First-principles data

Within r2SCAN, diindium pentatelluride (I4/m, no. 87) ((001) biaxial strain, ε = -3%) is found to have an a-axis lattice constant of 8.007 Å, a c-axis lattice parameter of 7.492 Å, a mass density of 6.000 g/cm^3, an avg. NN distance r_NN of 2.859 Å, a minimum distance from In to its nearest neighbors of 2.831 Å and a longest In–neighbour distance in the first coordination sphere of 2.831 Å.
Within r2SCAN, NbWSiC3 (P3m1, no. 156) is found to have an a-axis lattice constant of 3.185 Å, a c-axis lattice parameter of 8.471 Å, a mass density of 7.604 g/cm^3 and an avg. NN distance r_NN of 1.978 Å.